RhNiY<sub>2</sub> (Fm-3m) by DFT-r2SCAN => bulk modulus 103 GPa
IrRuO<sub>4</sub> (Cmmm) by DFT-r2SCAN => mean Bader effective charge Q<sub>B</sub> of Ru 1.85 e, mean Bader effective charge Q<sub>B</sub> of Ir 1.87 e, mean Bader effective charge Q<sub>B</sub> of O -0.93 e
Sc<sub>7</sub>PtBr<sub>12</sub> (R-3) by r²SCAN+rVV10 => formation energy -1.76 eV/atom
C<sub>7</sub>H<sub>15</sub>B<sub>10</sub>N (P-1) by r²SCAN+rVV10 => V<sub>zz</sub> at the N nucleus -9.72 ×10²¹ V/m², η of the EFG at N 0.32, magnitude of C<sub>Q</sub>(N) 4.80 MHz, highest-frequency N NQR line 3.98 MHz
In<sub>2</sub>SiTe<sub>6</sub> (C2/c) by r²SCAN+rVV10 => elastic modulus c<sub>46</sub> 6.2 GPa
In<sub>3</sub>Te (R-3m) by r²SCAN+rVV10 => reflectance at 450 nm 69 %, reflectance at 550 nm 70 %, reflectance at 633 nm 70 %, reflectance at 650 nm 70 %
NiZn2 (Cmcm) by DFT-r2SCAN => absorption cross section per unit volume of a small sphere in water from 400 to 700 nm 17 μm²/μm³, absorption cross section per unit volume of a small sphere in water from 700 to 1350 nm 4.5 μm²/μm³
Pt<sub>2</sub>Pd<sub>3</sub>Fe<sub>3</sub> (Cmmm) by DFT-r2SCAN => per-atom electron population of the occupied Fe(3d) states 6.5, barycentre of the filled part of the Fe 3d band referenced to the Fermi energy -3.62 eV, per-atom electron population of the occupied Pd(4d) states 9.3, barycentre of the filled part of the Pd 4d band referenced to the Fermi energy -3.34 eV, per-atom electron population of the occupied Pt(5d) states 9.1, barycentre of the filled part of the Pt 5d band referenced to the Fermi energy -3.55 eV
Ga<sub>2</sub>Cu<sub>2</sub>PdIrTi<sub>2</sub> (P-4m2) by DFT-r2SCAN => formation energy -0.52 eV/atom
Ir<sub>3</sub>Fe (Cmmm) by DFT-r2SCAN => maximum spin moment within an atomic sphere 3.26 μ_B
Al<sub>4</sub>Zn<sub>2</sub>Ba<sub>3</sub> (C2/m) by DFT-r2SCAN => reflection dip wavelength λ<sub>dip</sub> 660 nm, reflectivity at the dip 47 %
CoSr<sub>2</sub>RbO<sub>4</sub> (Cmcm) by r²SCAN+U => electron DOS mass m<sub>de</sub> 16 mₑ, conduction band effective density of states N<sub>c</sub> at 300 K 1.5e+21 cm⁻³, energy offset of the next same-spin conduction band 0.00 eV, hole effective mass m<sub>p</sub>* 5.7 mₑ, DOS effective mass m*<sub>DOS</sub> (holes) 12 mₑ, effective density of states for holes at T = 300 K 1.1e+21 cm⁻³
Na2Ni2PaS4 (C2/m) by DFT-r2SCAN => spacing between the uppermost valence band and the next one of like spin 0.01 eV
Mo2CoIr (Pmm2) by DFT-r2SCAN => Mo 4d partial density of states at the Fermi level per eV per Mo atom 0.82, Co 3d partial density of states at the Fermi level per eV per Co atom 0.70, Ir 5d partial density of states at the Fermi level per eV per Ir atom 0.43
Ba2Pt6BP (R-3m) by DFT-r2SCAN => formation energy -0.74 eV/atom
SrSHCl (C2/m) by r²SCAN+rVV10 => DOS effective mass m*<sub>DOS</sub> (holes) 8.4 mₑ, effective density of states for holes at T = 300 K 6.1e+20 cm⁻³, ΔE(VB1–VB2) 0.33 eV
InHgBa<sub>4</sub> (P4/mmm) by DFT-r2SCAN => imaginary dielectric function ε<sub>2</sub> (interband only) at 0.5 eV 51, imaginary dielectric function ε<sub>2</sub> (interband only) at 0.75 eV 32, imaginary dielectric function ε<sub>2</sub> (interband only) at 1 eV 24, imaginary dielectric function ε<sub>2</sub> (interband only) at 1.25 eV 19, imaginary dielectric function ε<sub>2</sub> (interband only) at 1.5 eV 15, imaginary dielectric function ε<sub>2</sub> (interband only) at 2 eV 9.3
CaICl2 (P-1) by r²SCAN+rVV10 => average QTAIM atomic volume of Ca 13.2 Å3, average QTAIM atomic volume of I 49.0 Å3, average QTAIM atomic volume of Cl 34.6 Å3
CrNi9Si2 (P4/mmm) by DFT-r2SCAN => formation energy -0.27 eV/atom
strontium tin oxide (SrSnO<sub>3</sub>) (Cmcm) by DFT-r2SCAN => per-atom electron population of the occupied Sn(5s) states 0.7, tin 5s band centre (filled states only, valence band top at zero) -5.83 eV, per-atom electron population of the occupied Sn(5p) states 0.9, tin 5p band centre (filled states only, valence band top at zero) -3.12 eV, per-atom electron population of the occupied O(2p) states 5.1, oxygen 2p band centre (filled states only, valence band top at zero) -1.51 eV
monobasic potassium phosphate (KH<sub>2</sub>PO<sub>4</sub>) (P-1) by DFT-r2SCAN => elastic shear modulus 15.0 GPa, Young's modulus of elasticity 38.2 GPa, transverse contraction ratio 0.28, calculated density 2.33 g/cm3, K 27.0 GPa, universal elastic anisotropy (A<sub>U</sub>) 0.74; vs experimental value: KH2PO4 (I-42d): Poisson's ratio 0.23 (single crystal), density 2.34 g/cm³ (single crystal, at 273 or 293 K); KH2PO4 (tetragonal, I-42d): bulk modulus 26.7 GPa (single crystal, 293 K, Reuss value from single-crystal elastic constants)
Mo<sub>6</sub>SbS<sub>8</sub> (R-3) by DFT-r2SCAN => bulk modulus 85 GPa
Np<sub>2</sub>LaRb<sub>3</sub>O<sub>9</sub> (P-3m1) by r²SCAN+U => formation energy -2.89 eV/atom
C13H13F2NO5 (P-1) by r²SCAN+rVV10 shifted to the HSE06 gap => refractive index (589 nm, 43° from c) 1.54, refractive index at 589 nm for light polarized at 36° to a 1.83, RI at 589 nm (vibration direction 42° from b) 2.05
AgCaF<sub>6</sub> (C2/m) by DFT-r2SCAN => per-atom electron population of the occupied Ag(4d) states 8.6, silver 4d band centre (filled states only, valence band top at zero) -4.76 eV, per-atom electron population of the occupied F(2p) states 5.6, fluorine 2p band centre (filled states only, valence band top at zero) -2.45 eV
YNiCuSn2 (I-4m2) by DFT-r2SCAN => ħω_p (intraband, unscreened) 5.20 eV, lowest bare plasma energy over all polarisations 4.69 eV, first (lowest) plasmon energy 14.01 eV, fraction of incident sunlight absorbed by an opaque specimen 46 %, daylight transmission at 10 nm thickness 30 %, hyperbolic bandwidth 0.00 eV
Be2CoCl6 (C2/c) by r²SCAN+U => volume 22.9 Å³/atom
UNaCl<sub>4</sub> (C2/m) by r²SCAN+rVV10 => formation energy -2.18 eV/atom
scheelite-type sodium gadolinium double tungstate (I-4) by DFT-r2SCAN => volume 12.9 Å³/atom
GaHfRh<sub>2</sub> (Fm-3m) by DFT-r2SCAN => absolute value of the spin moment μ<sub>S</sub> at the Rh site (SOC included) 0.04 μ_B, net spin moment with SOC 0.09 μB per formula unit
VTlK<sub>2</sub>Te<sub>4</sub> (I-42m) by DFT-HSE06 => calculated smallest direct gap 1.51 eV, calculated band gap including spin-orbit coupling 1.38 eV, calculated direct gap E<sub>g</sub>,dir with spin-orbit coupling included 1.38 eV
Ga<sub>2</sub>ZnTeO<sub>6</sub> (C2/c) by DFT-r2SCAN => electron mass 4° off the c-axis 0.54 mₑ, electron effective mass along b 0.58 mₑ, m<sub>e</sub>* (4° from a*) 4.3 mₑ